First-principles data

- PdAg5HgIn (space group P4/mmm): DFT-r2SCAN volume per atom 17.8 Å3/atom
- V10Ge3Si3 (space group Fmm2): r2SCAN+rVV10 volume per atom 13.2 Å3/atom